{"formula": "Ca3Au7Ga4", "sg": "C2/m", "xc": "r2SCAN meta-GGA", "ΔHf [eV/atom]": -0.62}
{"formula": "PdCuAg", "sg": "Cmcm", "xc": "r2SCAN meta-GGA", "ΔHf [eV/atom]": -0.05}
{"formula": "Fe2RuGa", "sg": "F-43m", "xc": "r2SCAN meta-GGA", "ΔHf [eV/atom]": -0.14}
{"formula": "V2Ru5GaB2", "sg": "P4/mbm", "xc": "r2SCAN meta-GGA", "ΔHf [eV/atom]": -0.41}
{"formula": "Cs3AgPo", "sg": "P63/m", "xc": "r2SCAN+rVV10", "ΔHf [eV/atom]": -0.64}
{"formula": "Ra2MnGe2O7", "sg": "P-421m", "xc": "r2SCAN+U", "ΔHf [eV/atom]": -2.46}
{"formula": "TaFeRhPt", "sg": "Pmmm", "xc": "r2SCAN meta-GGA", "ΔHf [eV/atom]": -0.53}
{"formula": "C15H19NO4", "sg": "P-1", "xc": "r2SCAN+rVV10", "ΔHf [eV/atom]": -0.29}
{"formula": "C10H10Cl10Cu3N2", "sg": "P-1", "xc": "r2SCAN+rVV10", "ΔHf [eV/atom]": -0.36}
{"formula": "Fe7Ti5O18", "sg": "P1", "xc": "r2SCAN+U", "ΔHf [eV/atom]": -2.43}
{"formula": "Hf2Se3S", "sg": "Pmn21", "xc": "r2SCAN+rVV10", "ΔHf [eV/atom]": -1.60}
{"formula": "CuClF4", "sg": "P2/c", "xc": "r2SCAN+rVV10", "ΔHf [eV/atom]": -1.23}